the gas-phase dissociative ionization e⁻ + SiMe2(OMe) → SiMe(OMe) + CH3⁺ + 2 e⁻ was studied in B2GP-PLYP-D3(BJ)//ωB97X-D3(BJ) (remark: not checked against measurements), where its thermochemical threshold at 0 K equals 11.95 eV.